Calculated properties

[r2SCAN meta-GGA] Re₁₆Al₁₆Si₁₅As (space group P4mm, no. 99), H interstitial defect: single-atom hydrogen binding energy in the host = -1.62 eV, excess volume of the cell with one added H atom over the pristine cell = 3.7 Å^3, change in total magnetic moment of the cell on adding one H atom = 0.00 Bohr magnetons
[HSE06 hybrid DFT] Rb₂Hf₂O₅ (space group C2/m, no. 12): calculated VBM–CBM gap = 5.14 eV
[r2SCAN meta-GGA] ThMo₆Se₈ (space group R3̄, no. 148), neutral Se vacancy defect, Se-rich: E_form = 3.13 eV
[HSE06 with spin-orbit coupling] MgGeP₂ (space group I4̄2d, no. 122): calculated VBM–CBM gap = 2.10 eV [experiment: MgGeP2 (sphalerite, F-43m): band gap = 2.0 eV]
[r2SCAN meta-GGA] Na₂SnO₃ (space group Cmcm, no. 63): atomic volume = 14.7 Å^3/atom
[r2SCAN meta-GGA] LiZr₃Al₂N (space group Fd3̄m, no. 227) (remark: the magnetic order is undecided): maximum magnetic moment on an individual atom = 0.06 Bohr magnetons, saturation magnetization = 0.05 T, magnitude of the spin polarisation of the Fermi-level density of states = 22 %, energy of the lowest non-ferromagnetic order relative to the ferromagnetic state = 0.0 meV per magnetic atom
[r2SCAN meta-GGA] MnIrB (space group Cmcm, no. 63), (111) slab: work function φ = 4.86 eV
[r2SCAN+rVV10] Ge₁₇Se₂ (space group P2₁/m, no. 11): particle elongation (Gibbs–Wulff construction) = 1.04, particle flatness (Wulff model) = 4.38, percentage area of the main crystallographic form in the equilibrium habit = 69 %, Wulff-averaged surface energy = 0.47 J m-2, formation energy at a particle size of 5 nm = 0.102 eV per atom, sphericity of the Wulff shape = 0.64
[r2SCAN meta-GGA] In₂Ti₂Mo₂N₃ (space group R3̄m, no. 166): bulk modulus B = 191 GPa
[r2SCAN meta-GGA] Zn2SbBr2 (space group P21): bulk modulus B = 32 GPa
[r2SCAN meta-GGA] SnTe₃ (space group R3̄m, no. 166), (101̄7) slab: surface energy = 0.01 J m-2
[r2SCAN+rVV10] Si₂OTeF₄ (space group Cmcm, no. 63): net spin moment = 0.00 μ_B/atom